DFT-PBE predicts that niobium phosphide in #109 (-3% (001) biaxial strain) has a strain energy of 34.26 meV per atom and an average in-plane stress (tensile positive) of -11.44 GPa.